Simulation summary

Calculations on Cu3VSe2Te2 (space group Cmm2) (P1 order) with PBEsol yield an energy relative to the Cmm2 order of 0.000 meV/atom.
With r2SCAN, we obtain for ordered Ga₀.₅In₀.₅P₀.₇₅As₀.₂₅ (space group Cmm2) (P1 site ordering) an energy relative to the Cmm2 order of 0.002 meV/atom.
With PET-OMat-S (machine-learned potential), we obtain for ordered In₀.₂₅Ga₀.₇₅P₀.₅Sb₀.₅ (space group Cmm2) (P1 site ordering) an energy relative to the Cmm2 order of -0.297 meV/atom.